Computed values

Y$_6$Al$_2$N (Fm$\bar{3}$m, No. 225) / SevenNet-l3i5 (machine-learned potential) / volume: 24 Å3/atom
Cu$_2$Al$_2$S$_3$Te (C2, No. 5) / LDA / speed of sound (shear waves, polycrystal): 2.764 km s⁻¹ / θ$_D$ from elastic constants: 342.2 K
CuAuCdSnTe4 (I-4) / revPBE0 / volume: 32 Å3/atom
SrLa$_2$InN (P4/mmm, No. 123) / r2SCAN / volume: 28 Å3/atom
NaLa$_2$TaS$_2$O$_4$ (P1, No. 1) / PBEsol / hole conductivity effective mass (directional harmonic mean): 0.853 m0 / G$_H$: 33.91 GPa / polycrystalline Young's modulus (Hill): 86.72 GPa / maximum zone-centre phonon frequency ω$_{max}$ of the modelled cell: 671.3 1/cm / Hill-averaged Poisson ratio: 0.279 / longitudinal wave speed c$_L$ in a polycrystal: 4.401 km s⁻¹
BiSb3O6 (Pc) / PBEsol / relative permittivity ε$_r$ (electronic contribution, averaged over directions): 5.667 / n$_{avg}$ (long-wavelength limit, mean over directions): 2.381
LuGaO$_3$ (R$\bar{3}$c, No. 167) / PBEsol / lowest ω$_{opt}$(Γ) (< 0 if imaginary): -145.0 1/cm / relative permittivity ε$_r$ (electronic contribution, averaged over directions): 4.668 / n$_{avg}$ (long-wavelength limit, mean over directions): 2.160 / linear birefringence (e-ray index minus o-ray index): -0.068
Au$_4$Sn (I4/m, No. 87) / HSE06 / formation energy from the elements: 0.0 eV atom⁻¹